When P-3m1 HfS$_{2}$ doped with 3.1×10^20 cm^-3 As on S sites (1.04% substitution) (layered crystal in bulk form, neutral dopant superlattice, r2SCAN+rVV10 cell parameters of the undoped host, SOC excluded) is calculated with LAK on r²SCAN+rVV10 geometries (remark: not checked against measurements; the valence band edge is ill-defined), the calculated mean energy of the lowest minority-spin As p level in the gap (above the valence band edge) is 0.10 eV, the calculated bottom of the lowest minority-spin As p level in the gap (above the valence band edge) is 0.01 eV, the calculated top of the lowest minority-spin As p level in the gap (above the valence band edge) is 0.24 eV, the filling of the lowest minority-spin As p level in the gap is 100 % and the share on As of the lowest minority-spin As p level in the gap is 28 %.